2H-tungsten ditelluride | rev-vdW-DF2 | unit-cell parameter a 3.549 angstrom | c 14.12 angstrom | density ρ 9.464 g/cm³ | mean nearest-neighbour distance 2.743 angstrom | avg. interlayer spacing 7.060 angstrom; vs experimental value: WTe2 (orthorhombic, Pmn21): density 9.43 g/cm³ (298 K)
4H-silicon carbide(10-10) slab, 8.0 Å film, hydrogen-capped | rev-vdW-DF2 (remark: doubtful: it includes the strain energy of another functional's geometry) | γ (relative to bulk and molecular H2) 0.228 J/m2
trigonal W2Mo2SSe7 [#156], neutral vacancy on the Mo sublattice (V_Mo) (next to 3 S and 3 Se), 36-atom cell, from the pure elements | SevenNet-l3i5+D3(BJ) (machine-learned potential) | E_form 4.17 eV
orthorhombic Cd3SSeTe [#44] | PBEsol+D3(BJ) | calculated minimum direct band gap 0.362 eV